| crystal | system | theory | remark | result |
|---|---|---|---|---|
| Pt(MeCp)Me3 adsorbed on bare β-Ga2O3(010) | adsorbed without dissociation, 0.73/nm² | r²SCAN+rVV10 | not checked against measurements; partly dissociated, with a bond stretched by over 18%; the surface is metastable, as it has a lower form | electronic adsorption energy ΔE_ads, exothermic negative -1.72 eV |
| AlCl adsorbate on RuAl(100), Al-terminated | - | rev-vdW-DF2 | this method missed its lab check | adsorbate binding energy (negative = attractive) -1.45 eV; formation energy relative to Al(s), HCl(g) and H2(g) -1.07 eV |
| Hf(CH3)2Cp2 adsorbed on Hf/N-terminated HfN(100) | - | r²SCAN+rVV10//rev-vdW-DF2 | the same calculation in rev-vdW-DF2 missed its lab check; the program warned about an electronic state | adsorbate binding energy (negative = attractive) -1.33 eV; formation energy relative to Hf(s), CH4(g) and H2(g) 10.87 eV |
| AlFI2 on the Al/Ir-terminated (110) surface of IrAl | - | rev-vdW-DF2 | this method missed its lab check; some starts fell apart, so it may be short-lived | adsorbate binding energy (negative = attractive) -3.17 eV; E_form using solid Al and HF, HI and H2 gases as references -6.21 eV |
| CF2 adsorbate on a clean TiO2(101) substrate (anatase phase) | adsorbed without dissociation, 0.86/nm² | RPBE-D3//r²SCAN+rVV10 | not checked against measurements; at best metastable, as a reacted form is lower in r2SCAN+rVV10 | electronic adsorption energy ΔE_ads, exothermic negative -1.14 eV |
| atomic O adsorbed on W(110), with half a layer of O in threefold hollows (2×1) | at an adsorbate coverage of 0.88 per square nanometre | RPA@PBEsol//r²SCAN+rVV10 | not checked against measurements; a bond of the surface opens | electronic adsorption energy ΔE_ads, exothermic negative -6.22 eV |
| SiMe3(NMe2) adsorbed on Ru(0001), with a quarter layer of O in hcp hollows (2×2) | adsorbed without dissociation, 0.99/nm² | rev-vdW-DF2 | not checked against measurements | electronic adsorption energy ΔE_ads, exothermic negative -1.04 eV |
| HCOOH adsorbed on the hydroxylated (10-10) surface of wurtzite ZnO carrying 3.0 terminal OH, 3.0 bridging OH and 3.0 H2O per nm² | adsorbed without dissociation, 0.75/nm² | r²SCAN+rVV10 | not checked against measurements; at best metastable, as a reacted form is lower in r2SCAN+rVV10 | electronic adsorption energy ΔE_ads, exothermic negative -0.84 eV |
| SiMe3Cl adsorbed on bare Si(100), with buckled dimers (p(2×2)) | adsorbed without dissociation, 0.85/nm² | RPA+rSE@PBEsol//r²SCAN+rVV10 | not checked against measurements; at best metastable, as a reacted form is lower in r2SCAN+rVV10 | electronic adsorption energy ΔE_ads, exothermic negative -0.59 eV |
| H2O adsorbed on fluorinated bixbyite In2O3(111) with 3.4 bridging F per nm² | adsorbed without dissociation, 0.56/nm² | ωB97M-V//r²SCAN+rVV10 | not checked against measurements | electronic adsorption energy ΔE_ads, exothermic negative -1.16 eV |
| disilazane adsorbed on bare Cu(111) | adsorbed without dissociation, 1.14/nm² | rev-vdW-DF2 | the same calculation in r2SCAN+rVV10 missed its lab check | electronic adsorption energy ΔE_ads, exothermic negative -0.66 eV |
| AlCl adsorbate on Al3Ta(110), Al-terminated | - | rev-vdW-DF2 | this method missed its lab check; some starts fell apart, so it may be short-lived | adsorbate binding energy (negative = attractive) -1.48 eV; formation energy relative to Al(s), HCl(g) and H2(g) -1.09 eV |
| SiMe3F adsorbed on a free monolayer of MoS2 | adsorbed without dissociation, 0.72/nm² | r²SCAN+rVV10 | not checked against measurements | electronic adsorption energy ΔE_ads, exothermic negative -0.33 eV |
| H2 on clean TiN(100) | adsorbed without dissociation, 0.86/nm² | vdW-DF2 | the same calculation in r2SCAN+rVV10 missed its lab check | electronic adsorption energy ΔE_ads, exothermic negative -0.09 eV |
| atomic N adsorbed on amorphous SiO2 with 4.1 Si-CH3 per nm² | at an adsorbate coverage of 0.69 per square nanometre | rev-vdW-DF2//r²SCAN+rVV10 | not checked against measurements; one small patch, and a learned potential made the glass; at best metastable, as a reacted form is lower in r2SCAN+rVV10; a bond of the surface opens | electronic adsorption energy ΔE_ads, exothermic negative -1.28 eV; E_ads (vs. ½ N2) 3.87 eV |
| Al(CH3)3 adsorbed on Mo(111) | - | RPBE//rev-vdW-DF2 | the same calculation in rev-vdW-DF2 missed its lab check; some starts fell apart, so it may be short-lived | adsorbate binding energy (negative = attractive) -1.87 eV; formation energy relative to Al(s), CH4(g) and H2(g) 0.24 eV |
| CF4 adsorbed on bare Co(0001) | coverage 1.19 per nm², intact | vdW-DF2 | the same calculation in r2SCAN+rVV10 missed its lab check | electronic adsorption energy ΔE_ads, exothermic negative -0.16 eV |
| AlCl3 adsorbed on bare Cu2O(111) | coverage 0.81 per nm², intact | RPA+rSE@PBEsol//r²SCAN+rVV10 | not checked against measurements; distant slab atoms move, so it may depend on the cell's size; counts from the monomer, though the vapour can be largely dimers; the surface is metastable, as it has a lower form | electronic adsorption energy ΔE_ads, exothermic negative -3.83 eV |
| CH3C(CH3)O* on Si-terminated TiSi2(021) (C49 phase, cell with a < c < b) | - | RPBE//rev-vdW-DF2 | the same calculation in rev-vdW-DF2 missed its lab check; the surface itself rearranges | adsorbate binding energy (negative = attractive) -0.41 eV; formation energy w.r.t. CH4(g) + H2O(g) + H2(g) 2.77 eV |
| surface-bound MoOBr4 on silicon-terminated tetragonal MoSi2(112) | - | RPBE//rev-vdW-DF2 | the same calculation in rev-vdW-DF2 missed its lab check; the surface itself rearranges; some starts fell apart, so it may be short-lived | adsorbate binding energy (negative = attractive) -1.87 eV; E_form using solid Mo and HBr, H2O and H2 gases as references -2.82 eV |
| adsorbed C2H4 on the hydroxylated (-111) surface of monoclinic ZrO2, with 4.5 bridging OH groups per nm² | adsorbed without dissociation, 0.75/nm² | ωB97M-V//r²SCAN+rVV10 | not checked against measurements | electronic adsorption energy ΔE_ads, exothermic negative -0.60 eV |
| aniline adsorbed on bare Ni(111) | coverage 1.20 per nm², intact | rev-vdW-DF2 | the same calculation in r2SCAN+rVV10 missed its lab check | electronic adsorption energy ΔE_ads, exothermic negative -2.08 eV |
| Rh(acac)3 adsorbed on Rh(111) precovered with 2.5 CH3 per nm² | 1.57 nm² cell, acac: acetylacetonate | optB88-vdW//rev-vdW-DF2 | the same calculation in rev-vdW-DF2 missed its lab check on clean surfaces; the search may have missed a lower arrangement of the layer | adsorbate binding energy (negative = attractive) -2.72 eV; ΔΔE_ads vs. clean surface (positive = weaker binding) -0.20 eV |
| pyridine adsorbed on bare rutile SnO2(110) | coverage 0.78 per nm², intact | RPBE-D3//r²SCAN+rVV10 | depends on the slab's thickness | electronic adsorption energy ΔE_ads, exothermic negative -1.63 eV |